single-layer SnS on a NiAl(110) electrode by r2SCAN+rVV10 with HSE06 band edges (remark: this method failed a lab check: a barrier's change between two contacts, against spectra) → electron barrier 0.932 eV, hole barrier 1.21 eV
Bi4Si3O12(110) on a PbSe(110) substrate by r2SCAN+rVV10 with HSE06 band edges → valence offset (film less substrate) -2.56 eV, conduction offset (film less substrate) 1.96 eV
1L-CaI2/1L-CdPSe3 by r2SCAN+rVV10 with HSE06 band edges (remark: this method failed a lab check: barrier for holes) → hole barrier from the lower sheet into the upper 0.860 eV
Rh/CdTe(110) Schottky junction by r2SCAN with HSE06 band edges (remark: this method failed a lab check: a barrier's change between two contacts on one III–V crystal; this method failed a lab check: a barrier's change between two nitrides or other such compounds on Si or Ge) → electron barrier 0.0255 eV, hole barrier 1.22 eV